Simulation summary

Crystal, Symmetry, Case, Functional, Result
PtV2S6, -, "W replacing vanadium in a sheet, substituted fraction x = 1/6", PBEsol, DOS within ~0.4 eV of E_F 0.274 states/eV per atom
Y2IrIn, P4/mmm, "Cd substituting for In, 1 in 8", PBEsol, DOS within ~0.4 eV of E_F 0.584 states/eV per atom
YMnSi, "Pnma, No. 62", "neutral antisite Y on the Mn sublattice, 24-atom host supercell", r²SCAN, DOS within ~0.4 eV of E_F 0.607 states/eV per atom; spin polarization ratio near the Fermi energy -5.24 %; M_tot per cell 5.325 Bohr magnetons; maximum site-projected spin moment 3.828 Bohr magnetons
Bi2Te3-type indium(III) telluride, -, -, BEEF-vdW, DOS within ~0.4 eV of E_F 0.353 states/eV per atom